First-principles data

Compound & Space group & Case & Method & Remark & Specific surface energy [J/m²] \\
\hline
NiCo$_2$B & Pnma & (210) surface plane & r2SCAN & - & 2.73 \\
Be$_9$O$_6$N$_2$ & P6$_3$/mmc & (10$\bar{1}$2) surface plane & r2SCAN & - & 1.84 \\
Ga$_{12}$ZnRb$_4$Sb$_4$P$_6$ & I$\bar{4}$3m & (100) surface plane & r2SCAN & - & 0.65 \\
Li2Au & Fm-3m & (111) surface & PBEsol & - & 0.44 \\
ReTaB & Ima2 & (011) surface plane & r2SCAN & - & 3.12 \\
TiIn$_2$S$_5$ & P$\bar{1}$ & (100) surface plane & r2SCAN+rVV10 & - & 0.46 \\
chalcopyrite AgTlTe$_2$ & - & (101) surface plane & r2SCAN+rVV10 & - & 0.36 \\
ordered Zr$_{0.25}$Ti$_{0.75}$O$_2$ & I$\bar{4}$2d & (102) surface plane & r2SCAN+rVV10 & - & 1.20 \\
Ba$_2$CdB$_2$O$_6$ & Ccce & (001) surface plane & r2SCAN & - & 0.33 \\
BeReWTa & F$\bar{4}$3m & (110) surface plane & r2SCAN & - & 2.25 \\
ZrLiSe$_2$ & I4$_1$/amd & (001) surface plane & PBEsol & - & 0.40 \\
Sn2Sb & R-3m & (0001) surface & r2SCAN+rVV10 & - & 0.24 \\
AlLiGe$_6$ & P$\bar{1}$ & (1$\bar{3}$2) surface plane & r2SCAN+rVV10 & - & 1.15 \\
In$_4$CaTe$_3$ & I4/mcm & (100) surface plane & r2SCAN & - & 0.27 \\
ReWCsSiN$_6$ & I4$_1$/a & (112) surface plane & r2SCAN & may be polar & 1.21 \\
BaLa2S4 & I-42d & (110) surface & r2SCAN & - & 0.71 \\